HSE gives Ag2MgSiS4 [I-42m] a calculated smallest direct band-gap energy E_g,dir of 2.74 eV and a calculated E_g (with SOC) of 2.64 eV.